Calculated properties

crystal, symmetry, case, method, remark, result
SbAs3Se6, "P21/m, #11", Sb vacancy, HSE06, further charges may be stable, trap level Et − Ev (+/3-) 0.37 eV; trap depth Ec − Et (+/3-) 0.57 eV
(Sc0.9375Al0.0625)2O3, "Ia-3, #206", configurationally random alloy, HSE06, "The cell didn't keep the structure that is given, since the atoms of one kind of site moved 0.12 Å together, so its values are those of a distorted form", calculated Eg (with SOC) 5.71 eV
YScCu2As4, "P4mm, #99", "(001) face, top layer a half layer of As, then Y", r2SCAN, -, work function 5.11 eV
Mg3Sn, P63/mmc, "(10-10) surface, ending in MgSn over 2 Mg", r2SCAN, -, work function 4.00 eV
CuCdAlTe3, "Cm, #8", "Mg dopant on an Al site, growth conditions giving the lowest defect formation energy", r2SCAN+rVV10 with HSE06 band edges, further charges may be stable, ΔEf(q = -1) with the Fermi energy at the VBM 0.64 eV
FeSi4As4, "P1, #1", "N dopant on an As site, Wyckoff position 1a (0.76, 0.66, 0.57)", r2SCAN with HSE06 band edges, further charges may be stable, trap level Et − Ev (0/2-) 1.55 eV; trap depth Ec − Et (0/2-) 0.20 eV
LiAlSi, F-43m, "(311) surface, ending in half a plane of Si over Li, from the bulk band edges", HSE06, -, IP 3.94 eV
Pr2O2Se, "P-3m1, #164", "(10-10) face, top layer a half layer of Se, then PrO, from the bulk band edges", HSE06, 4f levels left out, IP 5.97 eV
Cs2Te3, "Cmc21, #36", "I dopant on a Te site, 8b position, fractional coordinates 0.25, 0.33, 0.85", HSE06, further charges may be stable, trap level Et − Ev (+/0) 0.69 eV; trap depth Ec − Et (+/0) 0.48 eV
Ni2RhS4, Imma, "(001) surface, ending in Ni2S4 over Ni", r2SCAN, -, work function 5.69 eV
BaSiO3, "R-3m, #166", "Al dopant on a Si site, Wyckoff 6c, x = 0, y = 0, z = 0.38, in the chemical potential limit that most favors the defect", r2SCAN with HSE06 band edges, "further charges may be stable; Its formation energy is below zero at every Fermi level, so either the crystal takes up this defect in bulk, or a competing phase that would limit it isn't listed", defect formation energy E^f for a mid-gap Fermi level -2.04 eV
B1 SrS, -, O dopant on a S site, r2SCAN+rVV10 with HSE06 band edges, -, unpaired electron count at charge +1 1; unpaired electron count at charge 0 0.00
Lu2Si2O7, "C2/m, #12", "(111) face, top layer O, then LuO", r2SCAN, -, filled surface-state position with respect to the VB maximum 0.31 eV; empty surface state depth below EC 0.34 eV; mean in-plane tensile surface stress -0.1 N/m
moganite (SiO2), -, "B dopant on a Si site, 8f (0.17, 0.25, 0.15)", r2SCAN with HSE06 band edges, further charges may be stable, unpaired electron count at charge 0 1; unpaired electron count at charge -1 0.00
CaAuAl4Ge2, "R-3m, #166", "(10-11) face, top layer a half layer of Ca, then Al", r2SCAN, -, surface energy 1.12 J/m2
CuS2O6F2, "P-1, #2", -, r2SCAN+rVV10, -, E_exf 12.2 meV Å⁻²; energy of exfoliation 23 meV per atom; ionization potential (IP) of the isolated layer 7.39 eV; monolayer EA 6.08 eV
La8Ge3Se5, "R-3m, #166", "(0001) face, top layer a half layer of Se, then 4 La", r2SCAN+rVV10, -, work function 4.05 eV
Rb2CrF5, "Pnma, #62", "(001) face, top layer Rb, then F", r2SCAN+U, -, mean in-plane tensile surface stress 0.1 N/m
anti-Th3P4-type Tb4Bi3, -, "(211) face, top layer Tb, then Tb and Bi and, on the other side, top layer Tb, then Bi", r2SCAN+rVV10, -, averaged surface energy E_surf 1.11 J/m2; mean tensile surface stress averaged over in-plane directions 0.4 N/m
rutile SnO2, P42/mnm, Nb on Sn's site next to a vacancy of Sn, r2SCAN, Nb_Sn–v_Sn can rearrange into a lower defect, metastable trap level Et − Ev (-/2-) 0.85 eV
Sr3Al3Ge2SbO14, "P321, #150", Si dopant on a Sb site, r2SCAN with HSE06 band edges, further charges may be stable, no-phonon line energy for electron trapping by the defect in charge state 0 3.20 eV; reorganisation energy λ for electron capture by a centre of charge 0 1.39 eV; avg. phonon energy (e⁻ capture at q = 0) 72 meV; lower bound on the Huang–Rhys factor S for electron capture in charge state 0 19.1; configuration-coordinate crossing-point barrier for electron capture by the 0 charge state 0.60 eV; PL band maximum ħω_max for radiative capture of a CBM electron in charge state 0 1.82 eV
Nb5Te4, "I4/m, #87", Ir in dilute solid solution, r2SCAN, it replaces Nb; with a chemical potential of 0.0 eV for the replaced atom, enthalpy of dissolution of the solute from its elemental form 0.33 eV
Li3SbO4, "P2/c, #13", "Li vacancy, 2f site at (0.5, 0.89, 0.25)", r2SCAN with HSE06 band edges, further charges may be stable, unpaired electron count at charge 0 1; unpaired electron count at charge -1 0.00
HfO2, P42/nmc, Sc on Hf's site, r2SCAN with HSE06 band edges, -, photoluminescence linewidth at 300 K for recombination of a conduction-band electron with the defect in charge state 0 0.77 eV